Simulation summary

trigonal Bi2 S3 Sn2 Te2 in P-3m1 (orbitals: Bi S Sn Te) was studied in r²SCAN+rVV10, where its calculated difference between the minimum direct gap and the fundamental band gap of the freestanding monolayer equals 0.05 eV, its single-layer E_vac − E_VBM (E_vac − E_F for a metal) equals 5.04 eV, its vacuum-level shift from one side of a freestanding layer to the other equals 0.00 eV, its calculated band gap increase from bulk to freestanding monolayer equals 0.33 eV and its net magnetic moment per unit area of a freestanding monolayer equals 0 μB per nm².
monoclinic Cl2 H1 Lu1 O1 in P21/m was studied in r²SCAN+D4, where its calculated difference between the minimum direct gap and the fundamental band gap of the freestanding monolayer equals 0.06 eV, its single-layer E_vac − E_VBM (E_vac − E_F for a metal) equals 8.32 eV, its vacuum-level shift from one side of a freestanding layer to the other equals 0.00 eV, its calculated band gap increase from bulk to freestanding monolayer equals 0.32 eV and its net magnetic moment per unit area of a freestanding monolayer equals 0 μB per nm².
Within r²SCAN+D4, hexagonal Se1 Te1 W1 in P63mc is found to have a calculated difference between the minimum direct gap and the fundamental band gap of the freestanding monolayer of 0.00 eV, a single-layer E_vac − E_VBM (E_vac − E_F for a metal) of 5.11 eV, a vacuum-level shift from one side of a freestanding layer to the other of 0.76 eV, a calculated band gap increase from bulk to freestanding monolayer of 0.49 eV and a net magnetic moment per unit area of a freestanding monolayer of 0 μB per nm².
orthorhombic Pd1 S1 Se1 in P212121 was studied in r²SCAN+rVV10, where its calculated difference between the minimum direct gap and the fundamental band gap of the freestanding monolayer equals 0.24 eV, its single-layer E_vac − E_VBM (E_vac − E_F for a metal) equals 5.69 eV, its vacuum-level shift from one side of a freestanding layer to the other equals 0.00 eV, its calculated band gap increase from bulk to freestanding monolayer equals 1.43 eV and its net magnetic moment per unit area of a freestanding monolayer equals 0 μB per nm².
Within r²SCAN+rVV10, monoclinic Cl2 Nb1 S1 Se1 in Cm is found to have a calculated difference between the minimum direct gap and the fundamental band gap of the freestanding monolayer of 0.00 eV, a single-layer E_vac − E_VBM (E_vac − E_F for a metal) of 5.73 eV, a vacuum-level shift from one side of a freestanding layer to the other of 0.29 eV, a calculated band gap increase from bulk to freestanding monolayer of 0.36 eV and a net magnetic moment per unit area of a freestanding monolayer of 0 μB per nm².
Within r²SCAN+rVV10, Li3SbTe3 in P31m is found to have a calculated difference between the minimum direct gap and the fundamental band gap of the freestanding monolayer of 0.07 eV, a single-layer E_vac − E_VBM (E_vac − E_F for a metal) of 5.37 eV, a vacuum-level shift from one side of a freestanding layer to the other of 0.24 eV, a calculated band gap increase from bulk to freestanding monolayer of 1.01 eV and a net magnetic moment per unit area of a freestanding monolayer of 0 μB per nm².
Within r²SCAN+rVV10, trigonal Ca1 Hg1 I3 in P-31m is found to have a calculated difference between the minimum direct gap and the fundamental band gap of the freestanding monolayer of 0.07 eV, a single-layer E_vac − E_VBM (E_vac − E_F for a metal) of 5.64 eV, a vacuum-level shift from one side of a freestanding layer to the other of 0.00 eV, a calculated band gap increase from bulk to freestanding monolayer of 0.28 eV and a net magnetic moment per unit area of a freestanding monolayer of 0 μB per nm².
monoclinic Cl1 H3 Li1 N1 in P21 was studied in optB86b-vdW, where its calculated difference between the minimum direct gap and the fundamental band gap of the freestanding monolayer equals 0.00 eV, its single-layer E_vac − E_VBM (E_vac − E_F for a metal) equals 5.72 eV, its vacuum-level shift from one side of a freestanding layer to the other equals 0.00 eV, its calculated band gap increase from bulk to freestanding monolayer equals -0.79 eV and its net magnetic moment per unit area of a freestanding monolayer equals 0 μB per nm².
Within r²SCAN+rVV10, orthorhombic Cl1 Li1 O4 in Pmn21 is found to have a calculated difference between the minimum direct gap and the fundamental band gap of the freestanding monolayer of 0.00 eV, a single-layer E_vac − E_VBM (E_vac − E_F for a metal) of 8.32 eV, a vacuum-level shift from one side of a freestanding layer to the other of 0.00 eV, a calculated band gap increase from bulk to freestanding monolayer of 0.20 eV and a net magnetic moment per unit area of a freestanding monolayer of 0 μB per nm².
orthorhombic Be1 Cl1 H1 in C2221 (orbitals: Be Cl H) was studied in r²SCAN+rVV10, where its calculated difference between the minimum direct gap and the fundamental band gap of the freestanding monolayer equals 0.17 eV, its single-layer E_vac − E_VBM (E_vac − E_F for a metal) equals 7.87 eV, its vacuum-level shift from one side of a freestanding layer to the other equals 0.00 eV, its calculated band gap increase from bulk to freestanding monolayer equals 0.15 eV and its net magnetic moment per unit area of a freestanding monolayer equals 0 μB per nm².
Within r²SCAN+rVV10, trigonal I1 Rh1 Te1 in P3m1 is found to have a calculated difference between the minimum direct gap and the fundamental band gap of the freestanding monolayer of 0.31 eV, a single-layer E_vac − E_VBM (E_vac − E_F for a metal) of 5.47 eV, a vacuum-level shift from one side of a freestanding layer to the other of 0.21 eV, a calculated band gap increase from bulk to freestanding monolayer of 0.86 eV and a net magnetic moment per unit area of a freestanding monolayer of 0 μB per nm².
Within r²SCAN+rVV10, tetragonal Cd1 Te1 in P4/nmm is found to have a calculated difference between the minimum direct gap and the fundamental band gap of the freestanding monolayer of 0.00 eV, a single-layer E_vac − E_VBM (E_vac − E_F for a metal) of 5.72 eV, a vacuum-level shift from one side of a freestanding layer to the other of 0.00 eV, a calculated band gap increase from bulk to freestanding monolayer of 0.95 eV and a net magnetic moment per unit area of a freestanding monolayer of 0 μB per nm².
rhombohedral F4 Li2 Mg1 in R-3m was studied in r²SCAN+rVV10, where its calculated difference between the minimum direct gap and the fundamental band gap of the freestanding monolayer equals 0.14 eV, its single-layer E_vac − E_VBM (E_vac − E_F for a metal) equals 8.53 eV, its vacuum-level shift from one side of a freestanding layer to the other equals 0.00 eV, its calculated band gap increase from bulk to freestanding monolayer equals 0.21 eV and its net magnetic moment per unit area of a freestanding monolayer equals 0 μB per nm².
Within rev-vdW-DF2, orthorhombic Br1 Lu1 O1 in Pmmn is found to have a calculated difference between the minimum direct gap and the fundamental band gap of the freestanding monolayer of 0.12 eV, a single-layer E_vac − E_VBM (E_vac − E_F for a metal) of 7.54 eV, a vacuum-level shift from one side of a freestanding layer to the other of 0.00 eV, a calculated band gap increase from bulk to freestanding monolayer of 0.25 eV and a net magnetic moment per unit area of a freestanding monolayer of 0 μB per nm².
Within rev-vdW-DF2, trigonal Br2 O3 Si2 in P321 is found to have a calculated difference between the minimum direct gap and the fundamental band gap of the freestanding monolayer of 0.00 eV, a single-layer E_vac − E_VBM (E_vac − E_F for a metal) of 7.46 eV, a vacuum-level shift from one side of a freestanding layer to the other of 0.00 eV, a calculated band gap increase from bulk to freestanding monolayer of 0.39 eV and a net magnetic moment per unit area of a freestanding monolayer of 0 μB per nm².
tetragonal BiOI in P4/nmm was studied in r²SCAN+rVV10, where its calculated difference between the minimum direct gap and the fundamental band gap of the freestanding monolayer equals 0.42 eV, its single-layer E_vac − E_VBM (E_vac − E_F for a metal) equals 6.59 eV, its vacuum-level shift from one side of a freestanding layer to the other equals 0.00 eV, its calculated band gap increase from bulk to freestanding monolayer equals 0.02 eV and its net magnetic moment per unit area of a freestanding monolayer equals 0 μB per nm².